Computed values

OFR2 predicts that AlGaB<sub>2</sub>N<sub>4</sub> (Amm2, No. 38) (under biaxial strain of +0.8% in the (001) plane) has an energy relative to the unstrained cell of 1.379 meV/atom and a mean in-plane stress, positive in tension of 3.647 GPa.

r2SCAN+SOC predicts that Pt<sub>2</sub>BaAs (I-42d, No. 122) (uniaxially strained by -3% along [110], zero transverse strain) (remark: doubtful) has an energy relative to the unstrained cell of 7.010 meV/atom.